Calculated properties

alpha-cristobalite SiO2 (101) surface carrying 4.9 × 10¹⁴ single silanols/cm², band of the Si-O stretch of OH bonded to Si (mixed with the bend of OH bonded to Si; motion of the slab's own bonds; 5 modes per cell) at the reacting site before the step O-H* + Hf(OMe)4 → O-Hf(OMe)3* + MeOH, 1.6 nm² cell by rev-vdW-DF2 (remark: not checked against measurements) => infrared band strength per cell for out-of-plane polarisation 260 km/mol
otherwise H-covered Si(001)-2×1, band of the symmetric Si-H stretch of SiH3 bonded to Ge (2 modes per cell) at the reacting site after the step Si2H6(g) → SiH3* + SiH3* (at the two atoms of one dimer (bare Ge and bare Ge)), 2.4 nm² cell by rev-vdW-DF2 (remark: not checked against measurements; the product may have lower forms) => infrared band strength per cell for out-of-plane polarisation 45 km/mol